Computed values

1. tetragonal Sr2CuAu3Sn4 (P-4m2): DFT (r2SCAN) mean Bader charge (Sr) 1.44 e, mean Bader charge (Cu) -0.24 e, mean Bader charge (Au) -1.11 e, mean Bader charge (Sn) 0.17 e
2. tetragonal NiCu4Au3 (I4/mmm): DFT (r2SCAN) mean Bader charge (Ni) 0.10 e, mean Bader charge (Cu) 0.28 e, mean Bader charge (Au) -0.40 e
3. hexagonal Ba3SrGa3 (P6_3/mmc): DFT (r2SCAN) mean Bader charge (Ba) 0.97 e, mean Bader charge (Sr) 1.10 e, mean Bader charge (Ga) -1.34 e
4. rhombohedral magnesium orthotellurate (Mg3TeO6) (R3): DFT (r2SCAN) mean Bader charge (Mg) 1.76 e, mean Bader charge (Te) 3.43 e, mean Bader charge (O) -1.45 e
5. rhombohedral Cs4La3YO8 (R-3m): DFT (r2SCAN) mean Bader charge (Cs) 0.79 e, mean Bader charge (La) 2.05 e, mean Bader charge (Y) 2.19 e, mean Bader charge (O) -1.44 e
6. monoclinic Ba2CoNi4Ge4 (C2/m): DFT (r2SCAN) mean Bader charge (Ba) 1.26 e, mean Bader charge (Co) 0.21 e, mean Bader charge (Ni) -0.31 e, mean Bader charge (Ge) -0.38 e
7. MoBe12 (I4/mmm): DFT (r2SCAN) mean Bader charge (Mo) -0.52 e, mean Bader charge (Be) 1.08 e
8. cubic K2HgZnF6 (Fm-3m): DFT (r2SCAN) mean Bader charge (K) 0.91 e, mean Bader charge (Hg) 1.31 e, mean Bader charge (Zn) 1.53 e, mean Bader charge (F) -0.78 e
9. tetragonal InGa5Al (P4/mmm): DFT (r2SCAN) mean Bader charge (In) 0.23 e, mean Bader charge (Ga) -0.20 e, mean Bader charge (Al) 0.76 e
10. tetragonal HfCoGe2 (P4/nmm): DFT (r2SCAN) mean Bader charge (Hf) 1.63 e, mean Bader charge (Co) -0.36 e, mean Bader charge (Ge) -0.64 e
11. SrZn(SeO4)2 (R-3): DFT (r2SCAN) mean Bader charge (Sr) 1.72 e, mean Bader charge (Zn) 1.47 e, mean Bader charge (Se) 2.94 e, mean Bader charge (O) -1.13 e
12. tetragonal NiRh2Ir9 (P4/mmm): DFT (r2SCAN) mean Bader charge (Ni) 0.42 e, mean Bader charge (Rh) 0.17 e, mean Bader charge (Ir) -0.09 e
13. Rb5CeO4 (Cmmm): r2SCAN+rVV10 mean Bader charge (Rb) 0.69 e, mean Bader charge (Ce) 2.26 e, mean Bader charge (O) -1.35 e
14. MoICl3 (Cc): r2SCAN+U+rVV10 mean Bader charge (Mo) 1.70 e, mean Bader charge (I) 0.00 e, mean Bader charge (Cl) -0.57 e
15. beta-lithium ammonium sulfate (Pna2_1): DFT (r2SCAN) mean Bader charge (Li) 0.91 e, mean Bader charge (N) -1.17 e, mean Bader charge (H) 0.51 e, mean Bader charge (S) 4.10 e, mean Bader charge (O) -1.46 e
16. Ruddlesden-Popper Sr3Cr2O7: r2SCAN+U mean Bader charge (Sr) 1.60 e, mean Bader charge (Cr) 2.07 e, mean Bader charge (O) -1.28 e
17. orthorhombic NiRh3B2 (Ibam): DFT (r2SCAN) mean Bader charge (Ni) 0.19 e, mean Bader charge (Rh) -0.10 e, mean Bader charge (B) 0.06 e
18. rhombohedral Y4MgAgZn2 (R-3m): DFT (r2SCAN) mean Bader charge (Y) 1.41 e, mean Bader charge (Mg) 0.21 e, mean Bader charge (Ag) -1.82 e, mean Bader charge (Zn) -2.02 e
19. tetragonal Ba2Cu2TeSeF2 (P4mm): DFT (r2SCAN) mean Bader charge (Ba) 1.57 e, mean Bader charge (Cu) 0.28 e, mean Bader charge (Te) -0.91 e, mean Bader charge (Se) -1.06 e, mean Bader charge (F) -0.86 e
20. orthorhombic SmOs2B2 (Fddd): DFT (r2SCAN) mean Bader charge (Sm) 1.67 e, mean Bader charge (Os) -0.58 e, mean Bader charge (B) -0.25 e
21. InSb2S4Cl (C2/m): r2SCAN+rVV10 mean Bader charge (In) 1.50 e, mean Bader charge (Sb) 1.30 e, mean Bader charge (S) -0.86 e, mean Bader charge (Cl) -0.68 e
22. orthorhombic V2RhIr5 (Amm2): DFT (r2SCAN) mean Bader charge (V) 1.38 e, mean Bader charge (Rh) -0.24 e, mean Bader charge (Ir) -0.50 e
23. monoclinic MgIn6Bi (C2/m): DFT (r2SCAN) mean Bader charge (Mg) 1.44 e, mean Bader charge (In) -0.16 e, mean Bader charge (Bi) -0.49 e
24. tetragonal BaCu2As2 (P4/nmm): DFT (r2SCAN) mean Bader charge (Ba) 1.28 e, mean Bader charge (Cu) 0.11 e, mean Bader charge (As) -0.75 e
25. tetragonal NiIr3Si2 (P-4m2): DFT (r2SCAN) mean Bader charge (Ni) 0.04 e, mean Bader charge (Ir) -1.13 e, mean Bader charge (Si) 1.68 e
26. rhombohedral La3Pt8Bi (R3m): DFT (r2SCAN) mean Bader charge (La) 1.60 e, mean Bader charge (Pt) -0.64 e, mean Bader charge (Bi) 0.30 e
27. CePu4O10 (I4/mmm): r2SCAN+U mean Bader charge (Ce) 2.42 e, mean Bader charge (Pu) 2.52 e, mean Bader charge (O) -1.25 e
28. YF3 (P63cm): DFT (r2SCAN) mean Bader charge (Y) 2.44 e, mean Bader charge (F) -0.81 e
29. monoclinic BiAsO3 (P2_1/c): r2SCAN+rVV10 mean Bader charge (Bi) 1.98 e, mean Bader charge (As) 1.74 e, mean Bader charge (O) -1.24 e
30. Ni5Ir2GaSi2 (P4/mbm): DFT (r2SCAN) mean Bader charge (Ni) -0.10 e, mean Bader charge (Ir) -1.07 e, mean Bader charge (Ga) 0.56 e, mean Bader charge (Si) 1.06 e
31. orthorhombic La5Ge2C2 (Pbam): DFT (r2SCAN) mean Bader charge (La) 1.28 e, mean Bader charge (Ge) -1.91 e, mean Bader charge (C) -1.30 e
32. cubic Ni2GaAl (Fm-3m): DFT (r2SCAN) mean Bader charge (Ni) -1.03 e, mean Bader charge (Ga) 0.19 e, mean Bader charge (Al) 1.88 e